Computed values

Calculations on an inhibitor layer of (tert-butyl)(dimethylamino)dimethylsilane (bound by SiMe2(tBu)(NMe2) + H* → SiC6H15* + C2H7N) on non-crystalline Al2O3 with 7.2 surface OH groups per square nanometer (supercell area of 1.11 nm²) with HSE06-D3(BJ)//r2SCAN+rVV10 (remark: r2SCAN+rVV10 missed its lab check on layers' densities and losses; one patch of a glass that a learned potential made; the slab has a lower form; this layer may not form) yield a ΔE per molecule added, θ = 0 → 0.9 nm⁻² of -1.39 eV, a ΔE per molecule added, θ = 0.9 → 1.8 nm⁻² of -1.29 eV and a ΔE per molecule added, θ = 1.8 → 2.7 nm⁻² of -0.11 eV.
With rev-vdW-DF2//r2SCAN+rVV10, we obtain for an inhibitor layer of ethanethiol (bound by EtSH → C2H5S* + ½ H2) on bare Cu(111) (1.48 nm² cell) (remark: r2SCAN+rVV10 missed its lab check on layers' densities and losses) a ΔE per molecule added, θ = 4 → 4.7 nm⁻² of -1.15 eV, a ΔE per molecule added, θ = 4.7 → 5.4 nm⁻² of -0.97 eV, a ΔE per molecule added, θ = 5.4 → 6.1 nm⁻² of -1.22 eV and a ΔE per molecule added, θ = 6.1 → 6.7 nm⁻² of 0.70 eV.